We ran RPA@r2SCAN on MgO [Pm-3m] and found that its total energy with respect to the NaCl-type structure is 809.0 meV atom⁻¹.